Relaxed structures from a DFT study of these cases:
- the reaction C5H9O2* → C5H9O* + O* at a full inhibitor layer of pivalic acid (bound by tBuCOOH → C5H9O2* + ½ H2; 3.9 per nm²) on bare TiN(100)
- the reaction C5H9O2* → C4H9* + CO2 at a full inhibitor layer of pivalic acid (bound by tBuCOOH → C5H9O2* + ½ H2; 3.9 per nm²) on bare TiN(100)

They can include metastable forms and reference structures, such as a clean host or a free molecule. Learned potentials proposed many of the starting structures, and made any amorphous part.

A slab (C34H63N80O12Ti80, net moment 1 μB), relaxed in r2SCAN+rVV10 with the first 80 atoms held:
269
Lattice="13.3585 0 0 0 13.3585 0 0 0 27.5" pbc="T T F"
N 0 0 6
N 6.679 0 6
Ti 4.676 0.668 6
Ti 11.355 0.668 6
N 2.672 1.336 6
N 9.351 1.336 6
Ti 0.668 2.004 6
Ti 7.347 2.004 6
N 5.343 2.672 6
N 12.023 2.672 6
Ti 3.34 3.34 6
Ti 10.019 3.34 6
N 1.336 4.008 6
N 8.015 4.008 6
Ti 6.011 4.676 6
Ti 12.691 4.676 6
N 4.008 5.343 6
N 10.687 5.343 6
Ti 2.004 6.011 6
Ti 8.683 6.011 6
N 0 6.679 6
N 6.679 6.679 6
Ti 4.676 7.347 6
Ti 11.355 7.347 6
N 2.672 8.015 6
N 9.351 8.015 6
Ti 0.668 8.683 6
Ti 7.347 8.683 6
N 5.343 9.351 6
N 12.023 9.351 6
Ti 3.34 10.019 6
Ti 10.019 10.019 6
N 1.336 10.687 6
N 8.015 10.687 6
Ti 6.011 11.355 6
Ti 12.691 11.355 6
N 4.008 12.023 6
N 10.687 12.023 6
Ti 2.004 12.691 6
Ti 8.683 12.691 6
Ti 0 0 8.112
Ti 6.679 0 8.112
N 4.676 0.668 8.112
N 11.355 0.668 8.112
Ti 2.672 1.336 8.112
Ti 9.351 1.336 8.112
N 0.668 2.004 8.112
N 7.347 2.004 8.112
Ti 5.343 2.672 8.112
Ti 12.023 2.672 8.112
N 3.34 3.34 8.112
N 10.019 3.34 8.112
Ti 1.336 4.008 8.112
Ti 8.015 4.008 8.112
N 6.011 4.676 8.112
N 12.691 4.676 8.112
Ti 4.008 5.343 8.112
Ti 10.687 5.343 8.112
N 2.004 6.011 8.112
N 8.683 6.011 8.112
Ti 0 6.679 8.112
Ti 6.679 6.679 8.112
N 4.676 7.347 8.112
N 11.355 7.347 8.112
Ti 2.672 8.015 8.112
Ti 9.351 8.015 8.112
N 0.668 8.683 8.112
N 7.347 8.683 8.112
Ti 5.343 9.351 8.112
Ti 12.023 9.351 8.112
N 3.34 10.019 8.112
N 10.019 10.019 8.112
Ti 1.336 10.687 8.112
Ti 8.015 10.687 8.112
N 6.011 11.355 8.112
N 12.691 11.355 8.112
Ti 4.008 12.023 8.112
Ti 10.687 12.023 8.112
N 2.004 12.691 8.112
N 8.683 12.691 8.112
N 0.001 0.004 10.234
Ti 4.69 0.685 10.241
Ti 11.352 0.674 10.22
N 9.345 1.338 10.238
Ti 0.691 2.03 10.235
N 12.021 2.676 10.236
Ti 3.333 3.324 10.236
Ti 10.003 3.359 10.23
Ti 6.022 4.653 10.242
Ti 12.68 4.68 10.237
N 4.007 5.341 10.239
Ti 1.978 5.998 10.232
Ti 8.672 5.999 10.228
Ti 11.378 7.337 10.235
Ti 4.696 7.354 10.211
N 2.671 8.009 10.226
N 9.358 8.011 10.239
Ti 0.652 8.682 10.22
Ti 7.341 8.695 10.206
N 5.339 9.358 10.244
Ti 3.327 10.018 10.224
Ti 10.028 10.019 10.216
N 8.024 10.686 10.236
Ti 12.713 11.328 10.212
Ti 6.025 11.351 10.221
N 4.011 12.027 10.242
N 10.691 12.024 10.229
Ti 2.003 12.702 10.223
Ti 8.657 12.691 10.211
N 6.676 0.001 10.278
N 2.677 1.334 10.258
Ti 7.336 2.004 10.263
N 5.341 2.671 10.28
N 1.331 4.012 10.276
N 8.011 4.003 10.265
N 10.682 5.348 10.27
N -0.001 6.676 10.253
N 6.682 6.676 10.252
N 12.02 9.344 10.256
N 1.342 10.686 10.253
Ti 0.012 -0.001 12.217
Ti 9.35 1.334 12.247
Ti 12.027 2.658 12.237
Ti 4.01 5.334 12.229
Ti 2.676 8.027 12.222
Ti 9.368 8.031 12.222
Ti 3.988 12.021 12.226
Ti 10.694 12.019 12.204
N 4.686 0.631 12.321
N 11.353 0.654 12.335
N 10.029 3.318 12.308
N 3.32 3.372 12.318
N 12.662 4.663 12.328
N 2.03 6.021 12.311
N 8.671 6.048 12.309
Ti 6.693 6.704 12.34
N 4.651 7.342 12.274
N 0.682 8.661 12.292
N 7.38 8.697 12.268
Ti 5.359 9.38 12.328
N 3.337 10.023 12.349
N 10.035 10.023 12.346
Ti 8.04 10.681 12.337
N 5.997 11.338 12.307
N 12.683 11.384 12.3
N 8.711 12.699 12.299
Ti 2.654 1.361 12.374
N 0.657 2.004 12.379
N 7.348 1.991 12.402
Ti 5.341 2.641 12.414
Ti 1.317 4.039 12.414
Ti 8.004 4.015 12.385
N 6.003 4.678 12.359
Ti 10.662 5.338 12.398
Ti 13.352 6.67 12.368
N 11.349 7.351 12.372
Ti 12.039 9.347 12.374
Ti 1.328 10.677 12.366
N 1.999 12.689 12.357
Ti 6.697 13.305 12.414
O 7.987 10.896 14.334
O 2.941 1.466 14.384
H 9.455 2.168 14.399
O 8.282 4.256 14.398
O 0.172 6.443 14.379
O 6.411 7.039 14.384
H 2.46 7.53 14.405
O 5.477 9.071 14.373
O 12.32 9.607 14.426
O 1.012 10.519 14.396
H 12.136 1.074 14.463
O 4.95 2.466 14.46
O 10.281 5.261 14.491
H 4.808 5.451 14.503
O 6.826 12.799 14.548
O 1.086 4.409 14.561
H 11.971 2.83 14.668
C 5.485 7.845 14.69
H 9.439 0.413 14.803
H 3.252 9.1 14.823
C 3.969 1.877 14.998
C 9.168 4.927 15.003
C 13.28 10.218 14.97
C 7.347 11.744 15.021
C 0.557 5.448 15.058
C 9.507 1.436 15.219
C 12.006 1.863 15.211
H 3.144 5.507 15.156
C 3.042 8.086 15.156
C 4.176 5.806 15.326
C 4.322 7.325 15.531
H 12.133 12.552 15.608
H 0.55 12.652 15.632
H 8.213 7.362 15.662
H 8.599 1.587 15.805
H 12.908 1.892 15.818
C 10.76 1.65 15.99
H 6.689 5.28 16.037
H 2.355 8.168 15.997
H 9.91 7.284 16.15
H 3.463 12.873 16.128
H 4.542 5.249 16.186
H 11.833 6.676 16.218
H 7.214 9.271 16.221
C 13.032 12.29 16.173
H 5.17 10.793 16.283
H 6.039 0.922 16.351
C 8.817 5.415 16.415
C 8.903 6.945 16.393
H 10.946 10.567 16.385
C 13.099 10.771 16.384
C 3.991 1.616 16.502
H 12.144 4.001 16.516
H 13.236 7.671 16.531
H 8.821 9.916 16.515
C 7.234 11.412 16.517
C 0.303 5.558 16.58
H 2.13 0.527 16.655
H 2.311 2.964 16.699
C 3.194 0.337 16.792
H 7.376 3.868 16.835
C 7.411 4.956 16.779
C 12.736 6.747 16.82
C 7.771 10.012 16.789
H 1.877 10.736 16.781
H 5.365 12.461 16.822
H 5.872 2.565 16.936
C 5.76 11.46 16.917
C 5.437 1.569 16.986
H 0.391 3.434 16.976
C 4.715 7.66 16.985
C 11.795 10.3 17.017
C 13.041 4.254 17.073
H 4.743 8.74 17.137
H 9.112 12.355 17.056
H 12.982 12.8 17.138
H 7.72 0.084 17.173
C 3.265 2.771 17.191
H 3.868 3.676 17.162
H 2.333 5.038 17.21
H 2.002 6.772 17.195
H 5.699 7.251 17.223
H 11.774 9.22 17.157
H 10.774 5.286 17.342
C 0.946 10.434 17.264
C 8.055 12.42 17.327
C 10.803 1.341 17.445
H 9.85 3.783 17.42
C 1.578 5.792 17.394
H 8.637 7.337 17.379
C 9.783 4.87 17.464
H 0.994 9.365 17.482
H 10.954 0.269 17.639
H 3.991 7.228 17.677
H 3.36 0.022 17.825
H 7.139 5.359 17.759
H 9.864 1.606 17.939
H 11.62 1.87 17.943
H 12.471 6.808 17.88
H 7.668 9.788 17.854
H 5.484 1.218 18.02
H 11.665 10.778 17.992
H 5.65 11.141 17.957
H 12.774 4.355 18.128
H 3.077 2.521 18.239
H 0.86 10.964 18.216
H 7.968 12.186 18.391
H 9.417 5.151 18.455
H 1.314 5.757 18.455
